Mn6ZnGaC2 (Fm-3m) by r²SCAN → theoretical density 6.46 g/cm^3, energy relative to competing phases -25 meV/atom, energy of cohesion 4.05 eV atom⁻¹, DOS at E_F 0.26 per eV per atom
Mo₃InSe₃ (P6₃/m, No. 176) by r²SCAN → theoretical density 6.66 g/cm^3, energy relative to competing phases -5 meV/atom, energy of cohesion 4.36 eV atom⁻¹
V2Rh4ZnGa (P4/mmm) by PBE → theoretical density 9.72 g/cm^3, energy relative to competing phases 50 meV/atom, energy of cohesion 5.12 eV atom⁻¹, DOS at E_F 1.29 per eV per atom
CoHf₂ (Fddd, No. 70), spin-restricted by PBE → theoretical density 12.77 g/cm^3, energy of cohesion 6.23 eV atom⁻¹, DOS at E_F 1.21 per eV per atom
LiBaSb (P63/mmc) by PBE → theoretical density 4.58 g/cm^3, energy of cohesion 3.03 eV atom⁻¹
ReCrW₂B₄ (Pmm2, No. 25), spin-restricted by r²SCAN → theoretical density 13.80 g/cm^3, energy of cohesion 6.78 eV atom⁻¹, DOS at E_F 0.52 per eV per atom
AlCo₃FeSi (Immm, No. 71) by PBE → theoretical density 7.05 g/cm^3, energy relative to competing phases 4 meV/atom, energy of cohesion 5.10 eV atom⁻¹, DOS at E_F 0.24 per eV per atom
MoTa₃B₂ (Amm2, No. 38) by r²SCAN → theoretical density 13.99 g/cm^3, energy of cohesion 7.63 eV atom⁻¹, DOS at E_F 0.30 per eV per atom